DFT results

| Compound | Symmetry | Case | Method | Remark | E_vac − E_F [eV] | experiment |
|---|---|---|---|---|---|---|
| PtNi3Al4 | P4/mmm | (110) surface, 6.1 Å film | DFT (PBEsol) | - | 4.85 | - |
| hexagonal Fe3Sn | P63/mmc, #194 | (0001) slab, 8.5 Å thick layer | DFT (PBE) | - | 4.52 | - |
| monoclinic ordered Si1.5Ge0.5C | Cc, #9 | (0 1 0) slab, 15.1 Å thick layer | PBE+D3(BJ) | - | 4.98 | - |
| orthorhombic HfZrTiN3 | Imm2, #44 | (0 1 0) slab, 4.4 Å thick layer | DFT (PBEsol) | - | 2.74 | - |
| orthorhombic FeNiB2 | Pmc21, #26 | (0 1 0) slab, 11.7 Å thick layer | DFT (PBE) | doubtful | 5.06 | - |
| InP | - | (001) film, about 14 Å thick, with B for the outermost In | DFT-LDA | - | 6.02 | - |
| germanium(IV) sulfide | - | Ga on the Ge site in a sheet, 25% Ga doping | PBEsol+D3(BJ) | - | 5.63 | - |
| orthorhombic TiVGe4 | F222, #22 | (1 1 0) slab, 4.3 Å thick layer | DFT (PBE) | - | 4.47 | - |
| PdPtSi2 | Pmn21 | (100) surface, 7.2 Å film | DFT (PBE) | - | 4.78 | - |
| 4H-elemental silver | P63/mmc, #194 | (0001) slab, 7.0 Å thick layer | r2SCAN+D3(BJ) | - | 4.55 | Ag (phase not stated): work function 4.5 eV (W0 in W = W0 + alpha T, extrapolated to 0 K, thermionic emission) |
| cubic calcium boride | Pm-3m, #221 | (1 1 0) slab, 5.9 Å thick layer | DFT (PBE) | doubtful | 5.06 | CaB6 (Pm-3m): work function 2.86 eV (Richardson constant 2.6 A/cm2K2) |
| cubic diruthenium phosphide | Fm-3m, #225 | (1 1 1) slab, 6.3 Å thick layer | DFT-LDA | - | 4.95 | - |
| ordered MoSe1.75S0.25 | - | neutral vacancy on the Mo sublattice (next to 6 Se) in a sheet, 36 atoms per supercell | DFT (PBE) | doubtful | 4.86 | - |
| YPdGe | F-43m | (110) surface, 11.4 Å film | DFT (PBE) | - | 3.45 | - |
| YRu2Si2 | I4/mmm | (100) surface, 8.3 Å film | DFT (PBEsol) | - | 4.49 | - |
| hcp Pb | P63/mmc | (10-10) surface, 9.0 Å film | rev-vdW-DF2 | - | 4.05 | Pb (A1 (fcc), Fm-3m): work function 4.02 eV (thermionic emission) |